Computed values

[RPBE ΔSCF on r2SCAN+rVV10 geometries] pristine (010) facet of Pnma NiSi (smallest lattice constant b), I atom (in HfI2; bonded to Hf, and to Ni of the surface; one of 2 alike) of reacted HfI4 (split into HfI2 (on Ni and Si), I (on Ni) and I (on Si)), coverage 0.89 per nm² (remark: not checked against measurements; the thin slab distorts; the surface is metastable, as it has a lower form; other products may be lower): core-level I 3d5/2 binding-energy shift (relative to I bonded to Hf in gaseous HfI4, after adding the adsorbate-free surface's work function) = -2.29 eV
[HSE06 ΔSCF on r2SCAN+rVV10 geometries] (2×1)-reconstructed Si(100) surface with each dimer atom capped by one F, I atom (in H2ISi; bonded to Si) of reacted SiH2I2 (split into FH2ISi (with F from the slab, with no bond to the surface) and I (on Si)), coverage 0.85 per nm² (remark: not checked against measurements; other products may be lower): core-level I 3d5/2 binding-energy shift (relative to I bonded to Si in gaseous SiH2I2) = -0.61 eV